formula, symmetry, case, theory, total EPC strength
NiP₃Si₄, "R3m, No. 160", spin-orbit: if heavy, linear response in r²SCAN, 0.18